rhombohedral SnSc₆Te₁₀ in R-3m, #166 (+3% (0001) biaxial strain) was studied in HSE06+D3, where its out-of-plane strain ε_⊥ for the (0001) orientation equals -1.806 %.
Within PET-OMat-S (machine-learned potential), orthorhombic Hf₂B₃ in Cmcm, #63 is found to have a G_H of 199.8 GPa, a Young's modulus (Voigt–Reuss–Hill average) of 458.9 GPa, a ν_VRH of 0.148, a longitudinal sound speed in the polycrystalline material of 6.454 km/s, a polycrystalline transverse sound velocity of 4.147 km/s and a θ_D^el of 607.3 K.